Task: estimate the rev-vdW-DF2 result for the reaction Ni(CH2CHCH2)(Cp)* → Ni(CH2CHCH2)* + (Cp)* on Ni/Si-terminated NiSi(111) precovered with 4.3 I per nm² (in-plane cell area 1.16 nm²) (remark: the layer rearranges into a higher form than its reference, and a lower one may exist; DFT didn't follow the whole path).
Answer: Ni-C separation at the saddle point for the dissociating bond 2.02 Å, absolute value of the transition-state imaginary frequency, frozen slab 43 cm⁻¹, q_Bader(ads) at the TS -0.53 e and ZPE correction to Ea,fwd -0.07 eV